Simulation summary

According to rSCAN, substitutional carbon on the nitrogen site (next to 4 Si) in GeSi5N8 (space group R-3m, #166) (12.5% C-doped) has a calculated max. energy gap near EF of 1.145 eV and a calculated gap between the highest occupied and lowest unoccupied levels of 0.000 eV.
At the PBE0 level, KLiNb2O6 (space group R3, #146) shows a calculated E_gap of 4.89 eV.
At the r²SCAN0 level, Zn4TeS2Se (space group Pm, #6) shows a calculated E_gap of 2.66 eV.
According to PBE+D3, Ge2AsP (space group Cm, #8) (remark: doubtful: it includes the strain energy of another functional's geometry) has a heat of formation of -0.01 eV atom⁻¹.
According to PBEsol, SnGeO4 (space group Pmmm, #47) has a lattice constant a of 3.060 Å, a cell length b of 6.513 Å, a lattice parameter c of 6.558 Å, a density of 6.489 g/cm3, an average nearest-neighbor distance of 1.953 Å and a mean separation ⟨d⟩ between germanium and its 6 closest neighbors of 1.958 Å.
According to PET-MAD-S 1.6 (machine-learned potential), In2Ga2SbP3 (space group R3m, #160) (remark: doubtful: the cell and its end members may not have kept one structure) has an energy relative to the composition-weighted average of InGaP2 and InGaSb2 in their R3m forms of 74.54 meV/atom.
At the PBEsol level, the (111) surface of Cs2SnI6 (space group Fm-3m, #225) (d_slab = 20.9 Å) shows a conduction band minimum below the vacuum level of 5.37 eV.
At the r2SCAN level, substitutional niobium on the hafnium site in FeB-type HfSi (space group Pnma, #62) (12.5% Nb-doped) shows a D(E) averaged from about 0.4 eV below to about 0.4 eV above EF of 0.291 states/eV per atom.
At the PBE+D3(BJ) level, Ga12Te9Se2S (space group P31m, #157) shows a heat of formation of -0.36 eV atom⁻¹.
At the PET-OMat-S (machine-learned potential) level, the (100) surface of NiBiP (space group Pca21, #29) (d_slab = 9.0 Å) shows an E_surf of 0.26 J m-2.
According to LDA, a 2D slab of TaMoSe4 (space group Pmmn, #59) (3-layer) has a work function φ of 5.70 eV.
At the LDA level, α-Si3N4 (space group P31c) (remark: doubtful: it includes the strain energy of another functional's geometry) shows a heat of formation of -1.62 eV atom⁻¹. Measurements on Si3N4 (P31c) find a formation enthalpy of -828.9 kJ/mol (α).